At the DFT (r2SCAN) level, As2Fe4Y in P4_2/mnm, no. 136 shows a states at the Fermi level per eV per atom of its element (Y 4d) of 0.30, a states at the Fermi level per eV per atom of its element (Fe 3d) of 0.57, a states at the Fermi level per eV per atom of its element (As 4s) of 0.014 and a states at the Fermi level per eV per atom of its element (As 4p) of 0.11.

At the DFT (r2SCAN) level, V2Ru3 in I4/mmm shows a mean Bader charge (V) of 1.18 e and a mean Bader charge (Ru) of -0.79 e.

At the r2SCAN+U shifted to the HSE06 gap level, F5FeK2 in C2/m, no. 12 shows an onset of direct absorption at 1 per μm of 5.42 eV, a calculated onset above band gap of 0.11 eV, an onset of direct absorption at 10 per μm of 6.24 eV, a direct absorption at 589 nm of 0.00 per μm and an efficiency of an ideal solar cell 0.5 μm thick by direct absorption of 0.0 %.

According to DFT (r2SCAN), Ba2GaNi2 in C2/c, no. 15 has an absorption of a small sphere in water (400 to 700 nm) of 21 μm²/μm³ and an absorption of a small sphere in water (700 to 1350 nm) of 6.0 μm²/μm³.